Compound	Space group	System	Theory	Direction-averaged lattice thermal conductivity at room temperature from the phonon BTE with a machine-learning interatomic potential [W/(m·K)]	κ_ph at room temperature along the most thermally conductive direction, from the BTE using a machine learning potential (MLP) [W/(m·K)]	κ_L along the lowest-κ direction at room temperature (MLIP, BTE) [W/(m·K)]	Ratio of κ_L along the most conductive direction to that along the least conductive at room temperature (Boltzmann transport, ML interatomic potential)	Isotropic average of κ_l at room temperature in the absence of isotopic disorder (MLFF-based Boltzmann transport calculation) [W/(m·K)]	MLIP-BTE average phonon linewidth normalized by frequency at room temperature [%]	lab value
AgFePt2O6	C2/m	temperature: 300	Boltzmann equation in PET-OMat, on a structure that the potential relaxed and DFT didn't	20.62	27.59	7.88	3.50	20.87	0.89	-
gadolinia (Gd2O3)	R-3c	temperature: 300	Boltzmann equation in PET-OMat, on a structure that the potential relaxed and DFT didn't	8.39	8.66	7.86	1.10	8.44	2.45	Gd2O3 (Ia-3): thermal conductivity 0.1 W/(cm K), or 10 W/(m K)
chalcopyrite beryllium silicon nitride	-	temperature: 300	Boltzmann equation in PET-MAD, on a structure that the potential relaxed and DFT didn't	155.15	166.51	149.47	1.11	161.41	0.17	-
CdInPS	R3m	temperature: 300	Boltzmann equation in PET-MAD, on a structure that the potential relaxed and DFT didn't	16.59	16.67	16.45	1.01	17.11	0.72	-
Ag2Ba3Te7	P63/mcm	temperature: 300	Boltzmann equation in PET-MAD, on a structure that the potential relaxed and DFT didn't	0.43	0.59	0.36	1.66	0.44	5.09	-
Pb2SnO6	P42/mnm	temperature: 300, grain: 50	Boltzmann equation in PET-MAD, on a structure that the potential relaxed and DFT didn't	13.43	13.93	12.42	1.12	13.52	1.36	-
chalcopyrite zinc germanium nitride	-	temperature: 300	Boltzmann equation in PET-MAD, on a structure that the potential relaxed and DFT didn't	64.10	67.41	62.44	1.08	70.67	0.62	-
ordered K0.75Na0.25GaO2	Pca21	temperature: 300	Boltzmann equation in PET-MAD, on a structure that the potential relaxed and DFT didn't	1.18	1.39	1.02	1.36	1.18	5.56	-